crystal	symmetry	system	functional	computed band gap [eV]
(101̄0) CsKNaP surface	P3̄m1, No. 164	film 4.5 angstroms in thickness	hybrid DFT (HSE06)	0.24
(010) W₃Mo₂Ni surface	Amm2, No. 38	film 9.7 angstroms in thickness	HISS	0.00
YScIn₂N₄	I4̄m2, No. 119	-	hybrid DFT (HSE06)	2.11
(101̄0) Zr₂Ni₄ZnAl surface	P3̄m1, No. 164	film 7.0 angstroms in thickness	HISS	0.00
Sn₃Cu₂Ag	R3̄c, No. 167	-	r2SCAN-L	0.00
ordered In₂Si₀.₇₅Ge₀.₂₅O	C2, No. 5	-	DFT (r2SCAN)	0.00
(101) Y₅AuCu₄ surface	P4/mmm, No. 123	film 10.2 angstroms in thickness	HSEsol	0.00
ZnInNO	Pmc2₁, No. 26	-	HISS+SOC	1.84